bare Ru(0001) versus amorphous SiO2 with 4.1 OH per nm², initial uptake of bis(2,4-dimethylpentadienyl)ruthenium after the inhibitor (dimethylamino)trimethylsilane (100 Pa; a layer with a one-molecule gap in each cell wherever it stays), precursor at 10 Pa
functional: transition-state theory on optB88-vdW//r2SCAN+rVV10 (no better than guessing on published processes)
remark: r2SCAN+rVV10 missed its lab check on sticking probabilities; first steps on ideal surfaces, not a film's selectivity; one patch of a glass that a learned potential made; the slab has a lower form; this approach missed its lab check on selectivity; uptake on Ru(0001) may be too high; uptake on SiO2 may be too high
log10 of the Ru(0001)/SiO2 uptake rate ratio at 150 °C: 9.2
log10 of the Ru(0001)/SiO2 uptake rate ratio at 250 °C: 8.4